Computed values

compound	symmetry	theory	average layer spacing d_avg [Å]
Bi1 Sb1 Se1 Te2	Pm, #6	PBE+D3(BJ)	9.953